PBEsol ΔSCF on r2SCAN+rVV10 geometries predicts that a Cl atom (in Cl3H2NTa; bonded to Ta; one of 3 alike) of the adsorbed product of the step N-TaCl4* + NH3 → N-TaCl3(NH2)* + HCl (earlier: TaCl5 binds at N-H and loses Cl as HCl) on β-Si<sub>3</sub>N<sub>4</sub>(0001) (6.0 NH<sub>2</sub>/nm², 6.0 NH/nm²) (adsorption density 0.67 nm⁻²) (remark: not checked against measurements; the product may have lower forms) has a core-level Cl 2p3/2 binding-energy shift (relative to Cl bonded to Ta in gaseous TaCl5, the mean over its unlike such atoms) of -3.46 eV. HSE06 ΔSCF on r2SCAN+rVV10 geometries gives a Cl atom (in Cl2P; bonded to P; one of 2 alike) of reacted PCl3 (split into Cl2P (on O) and HCl (with H from the slab, with no bond to the surface)) on amorphous Al<sub>2</sub>O<sub>3</sub> surface with OH at an areal density of 7.2 nm⁻² (adsorption density 0.90 nm⁻²) (remark: not checked against measurements; one small patch, and a learned potential made the glass; the surface is metastable, as it has a lower form; other products may be lower) a core-level Cl 2p3/2 binding-energy shift (relative to Cl bonded to P in gaseous PCl3) of -2.02 eV. PBEsol ΔSCF on r2SCAN+rVV10 geometries predicts that a Cl atom (bonded to Mo) of intact adsorbed MoO2Cl2 on hydroxylated m-ZrO<sub>2</sub>(-111) at a bridging OH coverage of 4.5 nm⁻² (adsorption density 0.75 nm⁻²) (remark: not checked against measurements; a bond of the surface opens) has a core-level Cl 2p3/2 binding-energy shift (relative to Cl bonded to Mo in gaseous MoO2Cl2) of -2.79 eV. RPBE ΔSCF on r2SCAN+rVV10 geometries predicts that a Cl atom (bonded to Ir of the surface) of reacted HCl (split into Cl (on Ir) and H (on Ir)) on (2×2) phase of fcc-site O on Ir(111) at 1/4 ML coverage (adsorption density 0.98 nm⁻²) (remark: not checked against measurements; other products may be lower) has a core-level Cl 2p3/2 binding-energy shift (relative to Cl bonded to H in gaseous HCl, after adding the adsorbate-free surface's work function) of -4.94 eV. RPBE ΔSCF on r2SCAN+rVV10 geometries gives a Cl atom (in ClMoO2; bonded to Mo) of the adsorbed product of the step MoO2Cl2 → MoO2Cl* + Cl* on clean (111) surface of copper (adsorption density 1.14 nm⁻²) (remark: not checked against measurements; the product may have lower forms) a core-level Cl 2p3/2 binding-energy shift (relative to Cl bonded to Mo in gaseous MoO2Cl2, after adding the adsorbate-free surface's work function) of -3.28 eV. PBEsol ΔSCF on r2SCAN+rVV10 geometries predicts that a Cl atom (in Cl3Sn; bonded to Sn; one of 3 alike) of reacted SnCl4 (split into Cl3Sn (on Si) and Cl (on Si)) on hydrogen-passivated Si(100)-2×1 surface with a single H on every dimer atom (adsorption density 0.85 nm⁻²) (remark: not checked against measurements; other products may be lower) has a core-level Cl 2p3/2 binding-energy shift (relative to Cl bonded to Sn in gaseous SnCl4) of -2.94 eV. r2SCAN ΔSCF on r2SCAN+rVV10 geometries predicts that a Cl atom (bonded to Al of the surface) of reacted HCl (split into Cl (on Al) and H (on Al)) on bare Al(111) (coverage 0.91 per nm²) (remark: not checked against measurements; other products may be lower) has a core-level Cl 2p3/2 binding-energy shift (relative to Cl bonded to H in gaseous HCl, after adding the adsorbate-free surface's work function) of -5.25 eV, an initial-state part of the Cl 2p3/2 shift (relative to Cl bonded to H in gaseous HCl, after adding the adsorbate-free surface's work function) of -1.55 eV and a final-state (screening) part of the Cl 2p3/2 shift (relative to Cl bonded to H in gaseous HCl, after adding the adsorbate-free surface's work function) of -3.70 eV. HSE06 ΔSCF on r2SCAN+rVV10 geometries gives a Cl atom (bonded to Nb; Cl-Nb 2.36 Å; one of 4 alike) of intact adsorbed NbCl5 on α-cristobalite SiO<sub>2</sub> (101) with silanol number α<sub>OH</sub> = 4.9 nm⁻² (single silanols) (adsorption density 0.61 nm⁻²) (remark: not checked against measurements) a core-level Cl 2p3/2 binding-energy shift (relative to Cl bonded to Nb in gaseous NbCl5, 2.27 Å from its heavy neighbour) of -1.44 eV. PBEsol ΔSCF on r2SCAN+rVV10 geometries predicts that a Cl atom (in Cl3MoO; bonded to Mo, and to Al and Ru of the surface) of reacted MoOCl4 (split into Cl3MoO (on Al and Ru) and Cl (on Al and Ru)) on clean RuAl(110) slab (adsorption density 1.00 nm⁻²) (remark: not checked against measurements; other products may be lower) has a core-level Cl 2p3/2 binding-energy shift (relative to Cl bonded to Mo in gaseous MoOCl4, after adding the adsorbate-free surface's work function) of -2.38 eV. r2SCAN ΔSCF on r2SCAN+rVV10 geometries gives a Cl atom (bonded to 3 Ru of the surface) of reacted TiCl4 (split into Cl3Ti (on O and Ru) and Cl (on Ru)) on Ru(0001), with a quarter layer of O in hcp hollows (2×2) (coverage 0.99 per nm²) (remark: not checked against measurements; other products may be lower) a core-level Cl 2p3/2 binding-energy shift (relative to Cl bonded to Ti in gaseous TiCl4, after adding the adsorbate-free surface's work function) of -2.06 eV, an initial-state part of the Cl 2p3/2 shift (relative to Cl bonded to Ti in gaseous TiCl4, after adding the adsorbate-free surface's work function) of 0.76 eV and a final-state (screening) part of the Cl 2p3/2 shift (relative to Cl bonded to Ti in gaseous TiCl4, after adding the adsorbate-free surface's work function) of -2.82 eV. HSE06 ΔSCF on r2SCAN+rVV10 geometries gives a Cl atom (bonded to B, and to Ga of the surface) of intact adsorbed BCl3 on InGaZnO<sub>4</sub> (amorphous, bare surface) (adsorption density 0.86 nm⁻²) (remark: not checked against measurements; one small patch, and a learned potential made the glass; partly dissociated, with a bond stretched by over 18%; at best metastable, as a reacted form is lower) a core-level Cl 2p3/2 binding-energy shift (relative to Cl bonded to B in gaseous BCl3) of -1.59 eV. r2SCAN ΔSCF on r2SCAN+rVV10 geometries predicts that a Cl atom (bonded to Zr, and to Hf of the surface; one of 2 alike) of intact adsorbed ZrCl4 on bare monoclinic HfO2(-111) (coverage 0.76 per nm²) (remark: not checked against measurements; partly dissociated, with a bond stretched by over 18%) has a core-level Cl 2p3/2 binding-energy shift (relative to Cl bonded to Zr in gaseous ZrCl4) of -2.24 eV, an initial-state part of the Cl 2p3/2 shift (relative to Cl bonded to Zr in gaseous ZrCl4) of -1.06 eV and a final-state (screening) part of the Cl 2p3/2 shift (relative to Cl bonded to Zr in gaseous ZrCl4) of -1.18 eV. RPBE ΔSCF on r2SCAN+rVV10 geometries predicts that a Cl atom (in Cl4W; bonded to W, and to 2 Mo of the surface) of the adsorbed product of the step WCl5 → WCl4* + Cl* on clean (110) surface of molybdenum (adsorption density 0.89 nm⁻²) (remark: not checked against measurements; the product may have lower forms) has a core-level Cl 2p3/2 binding-energy shift (relative to Cl bonded to H in gaseous HCl, after adding the adsorbate-free surface's work function) of -3.69 eV. r2SCAN ΔSCF on r2SCAN+rVV10 geometries predicts that a Cl atom (in Cl3Si; bonded to Si; one of 2 alike) of reacted SiCl4 (split into Cl3Si (on Al and Ni) and Cl (on Al and Ni)) on clean NiAl(110) slab (adsorption density 1.08 nm⁻²) (remark: not checked against measurements; other products may be lower) has a core-level Cl 2p3/2 binding-energy shift (relative to Cl bonded to Si in gaseous SiCl4, after adding the adsorbate-free surface's work function) of -2.77 eV, an initial-state part of the Cl 2p3/2 shift (relative to Cl bonded to Si in gaseous SiCl4, after adding the adsorbate-free surface's work function) of -0.53 eV and a final-state (screening) part of the Cl 2p3/2 shift (relative to Cl bonded to Si in gaseous SiCl4, after adding the adsorbate-free surface's work function) of -2.24 eV. HSE06 ΔSCF on r2SCAN+rVV10 geometries predicts that a Cl atom (in ClMoO2; bonded to Mo, and to Ga of the surface) of the adsorbed product of the step MoO2Cl2 → MoO2Cl* + Cl* on clean GaN(10-10) slab (adsorption density 1.01 nm⁻²) (remark: not checked against measurements; the product may have lower forms) has a core-level Cl 2p3/2 binding-energy shift (relative to Cl bonded to Mo in gaseous MoO2Cl2) of -2.56 eV. PBEsol ΔSCF on r2SCAN+rVV10 geometries predicts that a Cl atom (in Cl4Ta; bonded to Ta, and to W of the surface; one of 3 alike) of reacted TaCl5 (split into Cl4Ta (on W) and Cl (on W)) on clean (110) surface of tungsten (adsorption density 0.88 nm⁻²) (remark: not checked against measurements; other products may be lower) has a core-level Cl 2p3/2 binding-energy shift (relative to Cl bonded to Ta in gaseous TaCl5, the mean over its unlike such atoms, after adding the adsorbate-free surface's work function) of -2.03 eV. r2SCAN ΔSCF on r2SCAN+rVV10 geometries predicts that a Cl atom (bonded to Si and Co of the surface) of reacted SiMe2Cl2 (split into C2H6ClSi (on Co) and Cl (on Co and Si)) on uncovered (111) face of CoSi<sub>2</sub> with a terminal silicon–cobalt–silicon trilayer (adsorption density 0.91 nm⁻²) (remark: not checked against measurements; other products may be lower) has a core-level Cl 2p3/2 binding-energy shift (relative to Cl bonded to Si in gaseous SiMe2Cl2, after adding the adsorbate-free surface's work function) of -1.72 eV, an initial-state part of the Cl 2p3/2 shift (relative to Cl bonded to Si in gaseous SiMe2Cl2, after adding the adsorbate-free surface's work function) of 1.44 eV and a final-state (screening) part of the Cl 2p3/2 shift (relative to Cl bonded to Si in gaseous SiMe2Cl2, after adding the adsorbate-free surface's work function) of -3.16 eV. PBEsol ΔSCF on r2SCAN+rVV10 geometries predicts that a Cl atom (in Cl3Hf; bonded to Hf, and to 2 La of the surface) of the adsorbed product of the step HfCl4 → HfCl3* + Cl* on bare h-La<sub>2</sub>O<sub>3</sub>(0001) (adsorption density 0.83 nm⁻²) (remark: not checked against measurements; the product may have lower forms; a little less sure, as it converged slowly) has a core-level Cl 2p3/2 binding-energy shift (relative to Cl bonded to Hf in gaseous HfCl4) of -2.92 eV. PBEsol ΔSCF on r2SCAN+rVV10 geometries gives a Cl atom (bonded to Al of the surface) of reacted AlCl3 (split into AlCl2 (on Al and F) and Cl (on Al)) on AlN(0001) surface with three F atoms per four surface Al atoms (adsorption density 1.00 nm⁻²) (remark: not checked against measurements; the slab has an unscreened polarization field; other products may be lower) a core-level Cl 2p3/2 binding-energy shift (relative to Cl bonded to Al in gaseous AlCl3) of -1.86 eV. RPBE ΔSCF on r2SCAN+rVV10 geometries predicts that a Cl atom (in Cl3MoO; bonded to Mo, and to 2 Co of the surface) of the adsorbed product of the step MoOCl4 → MoOCl3* + Cl* on bare Co(0001) (coverage 1.19 per nm²) (remark: not checked against measurements; the product may have lower forms) has a core-level Cl 2p3/2 binding-energy shift (relative to Cl bonded to Mo in gaseous MoOCl4, after adding the adsorbate-free surface's work function) of -2.29 eV. PBEsol ΔSCF on r2SCAN+rVV10 geometries gives a Cl atom (in ClH2Si; bonded to Si, and to Ta of the surface) of reacted SiH2Cl2 (split into ClH2Si (on Ta) and Cl (on Ta)) on clean, distorted cubic TaN(100) surface (adsorption density 0.65 nm⁻²) (remark: not checked against measurements; the thin slab distorts; the surface is metastable, as it has a lower form; the slab is probably too thin, so it may be 0.4 eV off; other products may be lower) a core-level Cl 2p3/2 binding-energy shift (relative to Cl bonded to Si in gaseous SiH2Cl2, after adding the adsorbate-free surface's work function) of -2.98 eV.